First-principles data

| Formula | System | Method | Remark | Average bond length for the stretching mode [Å] | Longitudinal Cartesian force constant between the bonded atoms [eV/Å²] | Portion of the band attributable to the stated motion [%] |
|---|---|---|---|---|---|---|
| OH-terminated α-cristobalite SiO2(101) with 4.9 single Si-OH groups per nm² | band of the Si-O stretch of OH bonded to Si (mixed with the bend of OH bonded to Si; motion of the slab's own bonds; the 2nd highest in wavenumber of 3 such; 3 modes per cell) at the reacting site after the step O-H* + SiPh(OMe)3 → O-SiPh(OMe)2* + MeOH, cell area 1.6 nm² | r2SCAN+rVV10 | the product may have lower forms | 1.622 | 27.3 | 55 |